Simulation summary

When Cd substituting for Cu in BaLaCuS3 (Pnma) (1 in 8) is calculated with PET-MAD-S 1.6+D3(BJ) (machine-learned potential), the substitution energy is 0.5 eV.

We ran AM05 on phosphorus substituting for sulfur (P_S) in triclinic MoK2O3S (P-1, no. 2) (1 out of 4) (remark: doubtful: it includes the strain energy of another functional's geometry) and found that its substitution energy is 2.9 eV.

We ran TM on Au substituting for Ni in Ni2Zr2Ge3 (P21/m) (1 in 8) (remark: doubtful: it includes the strain energy of another functional's geometry) and found that its substitution energy is 1.2 eV.

When chlorine substituting for phosphorus (Cl_P) in chalcopyrite zinc silicon phosphide (1 out of 16) is calculated with DFT-r2SCAN, the substitution energy is 1.6 eV.

When selenium substituting for tellurium (Se_Te) (next to 3 Cu and 1 Sn) in monoclinic SnCu2Te3 (Cm, no. 8) (1 out of 15) is calculated with DFT-r2SCAN, the substitution energy is -0.2 eV.

When selenium substituting for nitrogen (Se_N) (5-fold site) in tetragonal Ta4N5 (I4/m, no. 87) (1 out of 20) is calculated with rMS-RPBEl (remark: doubtful: it includes the strain energy of another functional's geometry), the substitution energy is 3.8 eV.

When Pb substituting for Ag (11-fold site) in La2Ag3Cu2 (C2/m) (1 in 12) is calculated with DFT-r2SCAN, the substitution energy is -0.3 eV.

We ran BEEF-vdW on bismuth substituting for indium (Bi_In) in alpha-copper indium diselenide (1 out of 8) (remark: doubtful: it includes the strain energy of another functional's geometry) and found that its substitution energy is 1.1 eV.